| formula | case | method | result |
|---|---|---|---|
| gas-phase oxygen transfer MoCp2 + N2O → MoOCp2 + N2 | - | ωB97X-D3(BJ) | Hirshfeld partial charge on the Mo atom of the first reactant 0.36 e; R_N–O (reacting bond in reactant 2) 1.18 Å; Mayer bond order (MBO) of the reactive N–O bond in the second reactant 1.74; Hirshfeld atomic charge of N at the reaction center in reactant 2 0.22 e |
| bimolecular gas-phase addition step H2O + MoO2F2 → MoO(OH)2F2 | - | ωB97X-D3(BJ) | Hirshfeld partial charge on the Mo atom of the first reactant 1.10 e; R_H–O (reacting bond in reactant 2) 0.96 Å; Mayer bond order (MBO) of the reactive H–O bond in the second reactant 1.00 |
| gas-phase oxidative addition Mo(CH2CHCH2)Cp(CO) + SiH2Cl2 → Mo(CH2CHCH2)(SiH2Cl)CpCl(CO) | - | ωB97X-D3(BJ) | Hirshfeld partial charge on the Mo atom of the first reactant 0.43 e; R_Si–Cl (reacting bond in reactant 2) 2.04 Å; Mayer bond order (MBO) of the reactive Si–Cl bond in the second reactant 1.18; Hirshfeld partial charge on the Si atom of the second reactant 0.35 e |
| the gas-phase reaction MoO2Br2 + SiH3NHSiH3 → MoO(N(SiH3)2)(OH)Br2 | second reactant: a molecular model of an imide bridge; surface modeled: silicon nitride | ωB97X-D3(BJ) | Hirshfeld partial charge on the Mo atom of the first reactant 0.83 e; R_H–N (reacting bond in reactant 2) 1.01 Å; Mayer bond order (MBO) of the reactive H–N bond in the second reactant 0.91 |